DFT results

With scalar-relativistic r²SCAN, we obtain for the isolated neutral B–Ir diatomic system (lowest electronic state found, spin-unrestricted) a twice the total spin projection (2S_z) at 0.5 Å of 0.00, a twice the total spin projection (2S_z) at 0.6 Å of 0.00, a twice the total spin projection (2S_z) at 0.7 Å of 0.00, a twice the total spin projection (2S_z) at 0.8 Å of 2, a twice the total spin projection (2S_z) at 1 Å of 0.00 and a twice the total spin projection (2S_z) at 1.1 Å of 0.00. Calculations on a Ga atom (bonded to 4 O; 3.18 Å from the defect) at interstitial H (charge -1; as H on metal; nearest metals Ga at 1.6 Å, Ga at 2.0 Å, Ga at 2.4 Å, In at 3.1 Å and Ga at 3.2 Å) in a-InGaO (In:Ga = 1:5) with HSE06 on r²SCAN geometries (remark: such values missed their lab check; a learned potential made the glass; usually not the lowest form at this charge) yield a ⁷¹Ga C_Q of 10.0 MHz. Calculations on the band of the Si-N stretch of NH2 bonded to Si (mixed with the motion of the slab's own bonds; one mode per cell) at the reacting site after the step N-H* + SiMe3(NMe2) → N-SiMe2(NMe2)* + CH4 on β-Si3N4(0001) covered with NH2 (6.0 nm⁻²) and NH (6.0 nm⁻²) (1.5 nm² cell) with GGA-PBEsol (remark: such values missed their lab check in r2SCAN+rVV10; the product may have lower forms) yield a harmonic frequency of 845 1/cm. Calculations on a Si dangling bond (backed by two Si and one O) with B in place of the Si near the interface of HfO2/SiO2 on Si(001) (0.6 Å into the Si from interface 1, the upper (001) face of Si against SiO2) with HSE (remark: one site in one model; not checked against measurements) yield a passivation reaction energy (negative if exothermic) exchanging atoms with α-rhombohedral B and Si (Fermi level at mid-gap of Si) of -0.37 eV.